Simulation summary

* (010) monoclinic In₃Ga₂P₂As₃ surface (Cm), film thickness 6.2 Å: r²SCAN electron affinity χ 4.58 eV
* (100) tetragonal SrCoRuGe₂ surface (I4̄m2), film thickness 8.2 Å: LDA electron affinity χ 4.20 eV
* (010) monoclinic gadolinium orthoniobate surface (C2/c), film thickness 16.5 Å: PBEsol electron affinity χ 4.31 eV
* (010) orthorhombic Al₂BAs₃ surface (Imm2), film thickness 17.1 Å: HSE06 electron affinity χ 3.84 eV
* rhombohedral Sn₃S₄Se₂ (R3), nanosheet, 2 ML: r2SCAN+D3(BJ) (remark: doubtful) electron affinity χ 5.04 eV
* (112̄0) alpha-diiron trioxide surface (R3̄c), film thickness 7.0 Å: r²SCAN electron affinity χ 5.70 eV [experimental value: Fe2O3 (α, R-3c): electron affinity 4.5 eV]
* In₆Ga₂TeSe₇, nanosheet: MS1 (remark: doubtful) electron affinity χ 4.09 eV
* (010) monoclinic K₂BaCd₂Te₄ surface (C2/m), film thickness 9.2 Å: r²SCAN electron affinity χ 2.74 eV